| crystal | system | method | remark | lg(r_net / s⁻¹) per site, competing pathways excluded, T = 150 °C | lg(r_net / s⁻¹) per site, competing pathways excluded, T = 250 °C | lg(r_net / s⁻¹) per site, competing pathways excluded, T = 350 °C |
|---|---|---|---|---|---|---|
| amorphous HfO₂ surface with an OH density of 6.7 nm⁻² | reaction O-H* + Y(MeCp)3 → O-Y(MeCp)2* + MeCpH (Y(MeCp)3 = tris(methylcyclopentadienyl)yttrium) at a full inhibitor layer of butanethiol (bound by BuSH + OH* → C4H9S* + H2O; 3.3 per nm²), A = 1.19 nm², P = 10 Pa | transition-state theory on HSE06-D3(BJ)//r2SCAN+rVV10 | not checked against measurements; a spectator ligand has slipped on or left its metal; a surface atom is drawn up, over an unknown barrier; an unconfirmed saddle; crowded by its periodic images; one patch of a glass that a learned potential made; the separated products may be too high; with estimated vibrations | -18.1 | -15.3 | -13.3 |